Computed values

We ran PBE0-D3(BJ) on gaseous [Hf(SiH3)4]2 and found that its shortest Hf-Si distance, centre to ligand is 2.521 Å, its longest Hf-Si bond length, centre to ligand is 2.910 Å, its q_IAO of the central Hf is 0.27 e, its Bader partial charge on the Hf centre is 1.53 e and its central atom–central atom distance is 2.898 Å.